Ga2AgNaBr8 (Amm2); PBE+D3(BJ); formation energy from the elements: -1.05 eV atom⁻¹